First-principles data

Crystal, Symmetry, Case, Functional, Remark, Result, measured
LaRu2Si2N, "I4/mmm, tetragonal", "(100) slab, film 10.2 angstroms in thickness", r2SCAN+SOC, -, specific surface energy 2.06 J m-2, -
WPd3, "Pmmn, orthorhombic", "(100) slab, film 6.8 angstroms in thickness", rev-vdW-DF2, doubtful: it includes the strain energy of another functional's geometry, specific surface energy 2.27 J m-2, -
Ti2N2S, "P63/mmc, hexagonal", "Sb_{S}, substitution level 1/6", hybrid DFT (HSE06), -, average DOS within approximately ±0.4 eV of the Fermi level 0.097 states/eV per atom, -
Y5CuGa4, "P4/mmm, tetragonal", "(110) slab, film 9.8 angstroms in thickness", DFT (r2SCAN), -, mean NN distance 2.973 Å; geometric slab thickness excluding atomic radii 7.848 Å; shortest interatomic distance 2.775 Å, -
K2Li2SSe, "P4mm, tetragonal", "S_{Se}^{0}, 24 atoms/cell", hybrid DFT (HSE06), -, calculated maximum bandgap in the neighbourhood of the Fermi energy 3.806 eV; calculated energy separation between the highest filled and lowest empty states 3.806 eV, -
V5Ru6Zn, "Cmmm, orthorhombic", "(010) slab, film 6.3 angstroms in thickness", DFT (r2SCAN), -, electron work function 4.96 eV, -
PuTe, Fm-3m, "(110) surface, 4.3 Å film", DFT (PBEsol), -, specific surface energy 0.85 J m-2, -
Au3Bi5Sb, P31m, -, DFT (PBEsol), -, average DOS within approximately ±0.4 eV of the Fermi level 0.507 states/eV per atom, -
Nb4ZnSi, "P4/mcc, tetragonal", "Ge_{Si}, substitution level 1/4", DFT (r2SCAN), -, ΔE_sub 0.63 eV, -
zinc telluride, "P42/mnm, tetragonal", "(100) slab, film 11.1 angstroms in thickness", vdW-DF2, -, calculated direct band gap 1.387 eV, bulk ZnTe (F-43m): band gap = 2.3 eV (bulk)
NbRu2Cu, "P4/mmm, tetragonal", "Ru_{Cu}^{0}, 32 atoms/cell", DFT (r2SCAN), -, "avg. 1NN radial relaxation around the defect (+ outward, − inward) 0.009 Å; largest host-atom relaxation distance 0.037 Å", -
AgTl2I3, "R-3, rhombohedral", "Te_{I} (1-fold site), substitution level 1/18", HSEsol, -, calculated maximum bandgap in the neighbourhood of the Fermi energy 2.161 eV; calculated energy separation between the highest filled and lowest empty states 0.000 eV; net spin magnetic moment per cell 1 Bohr magnetons; maximum atom-resolved spin moment 0.395 Bohr magnetons, -
SrMgAu5, I-4m2, -, PET-OMAD-S (machine-learned potential), -, bulk modulus K 98 GPa, -
CaYPd8B2, "P-31m, trigonal", -, hybrid DFT (HSE06), -, average DOS within approximately ±0.4 eV of the Fermi level 0.227 states/eV per atom, -
Ag6BiPSe8, "F-43m, cubic", -, PET-OMAD-S (machine-learned potential), -, cell volume per atom 25.8 Å3/atom, -
TaPt, "P4/nmm, tetragonal", -, HSE12s, -, calculated band gap 0.00 eV, "TaPt (phase not stated): band gap = 0 eV (a metal, no gap)"
SrRhGe3, "I4mm, tetragonal", "(100) slab, film 6.6 angstroms in thickness", hybrid DFT (HSE06), doubtful: it includes the strain energy of another functional's geometry, specific surface energy 0.90 J m-2, -
dipalladium silicide, "P31m, trigonal", "Re_{Si} (site 2 of 2), substitution level 1/9", hybrid DFT (HSE06), -, ΔE_sub 4.28 eV, -
SnZnS2, Cm, "sheet, 1 layer", r2SCAN+D3(BJ)-ATM+SOC, doubtful, ionization potential 6.13 eV, -
Mo3Ga3B, "Imm2, orthorhombic", -, HSE12s, doubtful: it includes the strain energy of another functional's geometry, "E_mix (ref. Mo3B4 and Mo3Ga4, both Immm) 297.2 meV/atom", -
Ba2ScPd4Sb3, "P-4m2, tetragonal", "V_{Sb}^{0} (4-fold site), vs. pure elements, 30 atoms/cell", DFT (PBEsol), -, defect formation energy 4.01 eV, -
ordered Ga0.5Al0.5N, -, "film, in (010) orientation,, about 8 Å thick, with indium in place of the outermost gallium", HSEsol, -, electron affinity 1.89 eV, -
Pb6S2SeTe3, "C2/m, monoclinic", "(010) slab, film 19.7 angstroms in thickness", DFT (PBEsol), -, electron affinity 4.18 eV, -
Ag2In2SSe3, "C2, monoclinic", -, hybrid DFT (HSE06), -, mass per unit volume 5.422 g/cc; mean NN distance 2.550 Å; lattice parameter along the a axis 13.18 Å; length of lattice vector b 6.130 Å; unit-cell parameter c 6.075 Å; lattice parameter β (conventional cell) 117.0 deg, -